Q: What does DFT (r2SCAN) give for Al3Mn2La (P6/mmm)?
A: The nearest-neighbour bond length d(Mn–Al) is 2.68 angstrom and the nearest-neighbour bond length d(La–Mn) is 3.19 angstrom.

Q: What does DFT (r2SCAN) give for CuIr2La2 (C2/c)?
A: The nearest-neighbour bond length d(Ir–Cu) is 2.59 angstrom and the nearest-neighbour bond length d(La–Ir) is 2.92 angstrom.

Task: estimate the DFT (r2SCAN) result for GaCu2Ba (Pmmn).
Answer: nearest-neighbour bond length d(Cu–Ga) 2.49 angstrom and nearest-neighbour bond length d(Ba–Cu) 3.16 angstrom

Q: What does r²SCAN+U give for NiFe(BO3)2 (R-3)?
A: The nearest-neighbour bond length d(B–O) is 1.37 angstrom, the nearest-neighbour bond length d(Fe–O) is 2.00 angstrom and the nearest-neighbour bond length d(Ni–O) is 2.03 angstrom.

Q: What does DFT (r2SCAN) give for Zn4Mg4Ca3 (Immm)?
A: The distance between nearest zinc atoms is 2.66 angstrom, the nearest-neighbour bond length d(Mg–Zn) is 2.78 angstrom and the nearest-neighbour bond length d(Ca–Zn) is 3.16 angstrom.

Q: What does r²SCAN+U give for Ac2MnCrO6 (Cmmm)?
A: The nearest-neighbour bond length d(Mn–O) is 1.90 angstrom, the nearest-neighbour bond length d(Cr–O) is 1.97 angstrom and the nearest-neighbour bond length d(Ac–O) is 2.76 angstrom.

Q: What does DFT (r2SCAN) give for SnAgCe (P6_3mc)?
A: The nearest-neighbour bond length d(Ag–Sn) is 2.84 angstrom and the nearest-neighbour bond length d(Ce–Ag) is 3.18 angstrom.

Task: estimate the r²SCAN+rVV10 result for ZrRb2Cl4F2 (C2/m).
Answer: nearest-neighbour bond length d(Zr–F) 1.98 angstrom, nearest-neighbour bond length d(Zr–Cl) 2.49 angstrom and nearest-neighbour bond length d(Rb–F) 2.82 angstrom

Q: What does r²SCAN+rVV10 give for BaCuAsSe3 (P21/m)?
A: The nearest-neighbour bond length d(Cu–Se) is 2.47 angstrom, the nearest-neighbour bond length d(As–Se) is 2.63 angstrom and the nearest-neighbour bond length d(Ba–Se) is 3.22 angstrom.

Task: estimate the r²SCAN+rVV10 result for Rb6HgSe4 (P63mc).
Answer: nearest-neighbour bond length d(Hg–Se) 2.73 angstrom and nearest-neighbour bond length d(Rb–Se) 3.35 angstrom

Q: What does DFT (r2SCAN) give for Pd2IrCa8 (Cm)?
A: The nearest-neighbour bond length d(Ca–Pd) is 2.84 angstrom and the nearest-neighbour bond length d(Ca–Ir) is 2.93 angstrom.

Q: What does DFT (r2SCAN) give for SnTlPt2 (Pmmn)?
A: The nearest-neighbour bond length d(Pt–Sn) is 2.70 angstrom and the nearest-neighbour bond length d(Pt–Tl) is 2.86 angstrom.

Task: estimate the DFT (r2SCAN) result for InRh2Ba2 (Immm).
Answer: distance between nearest rhodium atoms 2.73 angstrom, nearest-neighbour bond length d(Rh–In) 2.76 angstrom and nearest-neighbour bond length d(Ba–Rh) 3.25 angstrom

Task: estimate the r²SCAN+U result for BiMnFeCmO6 (P2_1).
Answer: nearest-neighbour bond length d(Mn–O) 1.90 angstrom, nearest-neighbour bond length d(Fe–O) 2.09 angstrom, nearest-neighbour bond length d(Bi–O) 2.26 angstrom and d_NN(Cm–O) 2.33 angstrom

Task: estimate the DFT (r2SCAN) result for Cu2Nb3N (P4_132).
Answer: nearest-neighbour bond length d(Nb–N) 2.15 angstrom and distance between nearest copper atoms 2.54 angstrom

Task: estimate the r²SCAN+rVV10 result for C16H19FO (P2_1).
Answer: nearest-neighbour bond length d(C–H) 1.08 angstrom, nearest-neighbour bond length d(C–O) 1.21 angstrom, distance between nearest carbon atoms 1.38 angstrom and nearest-neighbour bond length d(C–F) 1.42 angstrom

Task: estimate the DFT (r2SCAN) result for Zr5Mn4In (P4/mmm).
Answer: nearest-neighbour bond length d(Zr–Mn) 2.93 angstrom and distance between nearest indium atoms 3.10 angstrom

Task: estimate the r²SCAN+rVV10 result for TiHSeBr (R3m).
Answer: nearest-neighbour bond length d(Ti–H) 1.96 angstrom, nearest-neighbour bond length d(Ti–Se) 2.57 angstrom and nearest-neighbour bond length d(H–Br) 2.67 angstrom

Q: What does DFT (r2SCAN) give for HfLuF7 (P2_1)?
A: The nearest-neighbour bond length d(Hf–F) is 1.99 angstrom and the nearest-neighbour bond length d(Lu–F) is 2.13 angstrom.

Task: estimate the DFT (r2SCAN) result for Rb2Li2PbO4 (C2/m).
Answer: nearest-neighbour bond length d(Li–O) 1.93 angstrom, nearest-neighbour bond length d(Pb–O) 2.18 angstrom and nearest-neighbour bond length d(Rb–O) 2.95 angstrom

Task: estimate the DFT (r2SCAN) result for Na2RaSi2O6 (P21).
Answer: nearest-neighbour bond length d(Si–O) 1.60 angstrom, nearest-neighbour bond length d(Na–O) 2.27 angstrom and nearest-neighbour bond length d(Ra–O) 2.76 angstrom

Q: What does r²SCAN+rVV10 give for InCa2SrN (P4/mmm)?
A: The nearest-neighbour bond length d(Ca–N) is 2.45 angstrom, the nearest-neighbour bond length d(Sr–N) is 2.66 angstrom and the nearest-neighbour bond length d(Sr–In) is 3.46 angstrom.

Task: estimate the r²SCAN+rVV10 result for BiAgSe2 (R-3m).
Answer: nearest-neighbour bond length d(Ag–Se) 2.45 angstrom and nearest-neighbour bond length d(Bi–Se) 2.92 angstrom

Q: What does DFT (r2SCAN) give for Mg2In2Sn (C2/c)?
A: The nearest-neighbour bond length d(Mg–In) is 2.95 angstrom and the nearest-neighbour bond length d(Mg–Sn) is 3.00 angstrom.